crystal & space group & method & remark & magnetic moment per atom [μ_B/atom] \\
\hline
LaPoF & P6$_3$/mmc & r2SCAN & - & 0.00 \\
Mg2Cd3TeS4 & I-4m2 & r2SCAN & - & 0.00 \\
MgHg$_{12}$ & Im$\bar{3}$ & r2SCAN & - & 0.00 \\
CsCu5S3 & Pmma & r2SCAN & - & 0.00 \\
Ba2Cd17 & R-3m & r2SCAN & - & 0.00 \\
KMgSb & P4/nmm & r2SCAN & - & 0.00 \\
Li$_2$BaSnTe$_4$ & I$\bar{4}$2m & HSE06 & - & 0.00 \\
NdRe$_2$Fe$_{10}$ & Immm & r2SCAN & 4f moments left out & 1.85 \\
LuCuAsO & P4/nmm & r²SCAN+rVV10 & - & 0.00 \\
YNb$_3$O$_9$ & P2$_1$/m & r2SCAN & - & 0.00 \\
Hg5Ga2S8 & I-4m2 & r²SCAN+rVV10 & - & 0.00 \\
HfPtGe & Pnma & PBEsol & - & 0.00 \\
Y$_4$CuS$_3$ & Pm$\bar{3}$m & HSE06 & - & 0.17 \\
ThGeS & I4/mmm & r2SCAN & - & 0.00 \\
CaCdSe$_2$ & P$\bar{4}$m2 & r²SCAN+rVV10 & - & 0.00 \\
TiCoGe & P$\bar{6}$2m & r2SCAN & - & 0.00 \\
ordered Mg$_{0.2}$Zn$_{0.8}$Te & P3m1 & r²SCAN+rVV10 & - & 0.00 \\
ordered Mg$_{0.2}$Hg$_{0.8}$Te & I$\bar{4}$m2 & r2SCAN & - & 0.00 \\
Th2C2As & C2/m & r2SCAN & - & 0.00 \\
AgScSe$_2$ & P2$_1$2$_1$2$_1$ & HSE06 & - & 0.00 \\
calcium metastannate & Pnma & HSE06 & - & 0.00 \\
Sc$_{12}$Co$_5$Al & Immm & PBEsol & - & 0.00 \\
Ba$_3$Au$_8$ & Immm & r2SCAN & - & 0.00 \\
RbYO$_2$ & R$\bar{3}$m & r2SCAN & - & 0.00 \\
ZnAlAsS & R3m & r2SCAN & - & 0.00 \\
Hf$_4$NiIr & I422 & r2SCAN & - & 0.07 \\
YZr3N4 & Pm-3m & r2SCAN & - & 0.00 \\
CuZnScTe$_3$ & C2/m & r2SCAN & - & 0.00 \\
HfCd & P4/nmm & r²SCAN+rVV10 & - & 0.00 \\
NdPtIn & P$\bar{6}$2m & r2SCAN & 4f moments left out & 0.00 \\
ordered In$_{1.5}$Al$_{0.5}$O$_3$ & Ia$\bar{3}$ & r2SCAN & - & 0.00 \\
tetraindium tritelluride & Pnnm & HSEsol & - & 0.00 \\